Calculated properties

1. 4H-SiC [P63mc], B on Si's site next to interstitial O, 4H polytype, charge -1, on the Si site with 4 C at 1.89 to 1.90 Å: r²SCAN (remark: such values missed their lab check) initial-state ΔBE(C 1s) vs. defect-free crystal (single atom at r = 1.8 Å from defect center) -1.09 eV, initial-state ΔBE(C 1s) vs. defect-free crystal (single atom at r = 2.0 Å from defect center) 0.38 eV, initial-state C 1s core-level shift (CLS) in binding energy vs. pristine bulk, mean over 2 atoms 2.1 Å from the defect centre -0.63 eV, initial-state ΔBE(Si 2p) vs. defect-free crystal (single atom at r = 2.5 Å from defect center) -0.19 eV, initial-state Si 2p core-level shift (CLS) in binding energy vs. pristine bulk, mean over 2 atoms 2.9 Å from the defect centre -0.54 eV, average initial-state Si 2p core-level shift (CLS, binding-energy scale) from pristine bulk for 2 atoms in the shell 3.1 Å from the defect center, lower in value of the shell's 2 environments -0.71 eV
2. cubic diamond (carbon), magnesium-oxygen pair (MgC–OC), in the q = -2 charge state: r²SCAN (remark: such values missed their lab check) average initial-state C 1s core-level shift (CLS, binding-energy scale) from pristine bulk for 2 atoms in the shell 2.9 Å from the defect center, lower in value of the shell's 2 environments -1.87 eV, average initial-state C 1s core-level shift (CLS, binding-energy scale) from pristine bulk for 2 atoms in the shell 2.9 Å from the defect center, higher in value of the shell's 2 environments -1.07 eV, initial-state ΔBE(C 1s) vs. defect-free crystal (single atom at r = 3.0 Å from defect center) -1.05 eV, initial-state ΔBE(C 1s) vs. defect-free crystal (single atom at r = 3.3 Å from defect center) -0.89 eV